Simulation summary

COF2 adsorbed on silanol-terminated α-cristobalite SiO2(101), 4.9 single (non-geminal) silanols per nm², adsorbed as the whole molecule, 0.61 per square nanometre / HSE06-D3//r2SCAN+rVV10 (remark: the same calculation in r2SCAN+rVV10 missed its lab check; at best metastable, as a reacted form is lower in r2SCAN+rVV10) / E_ads (negative for stable adsorption) -0.42 eV
NO adsorbed on Si(100)-(2×1) with one OH and one H per dimer, all OH on the same side of the row, adsorbed as the whole molecule, 0.85 per square nanometre / RPBE-D3//r2SCAN+rVV10 (remark: not checked against measurements; at best metastable, as a reacted form is lower in r2SCAN+rVV10) / E_ads (negative for stable adsorption) -0.18 eV